First-principles data

Si₈Ge₅Sn₃ in P3m1, neutral missing Ge atom (site 5 of 5), 64-atom cell | hybrid DFT (HSE06) (remark: doubtful: the moment doesn't fit the electron count, so bands are partly filled on this k-mesh) | calculated gap between filled and empty levels: 0.000 eV | net spin moment of the cell: 1.5 μB | largest spin moment on one atom: 0.218 μB
CrB-type niobium monoboride, substitutional S on the B site, 1 in 14 | r²SCAN+rVV10 | density of states within about 0.4 eV of the Fermi level: 0.302 states/eV per atom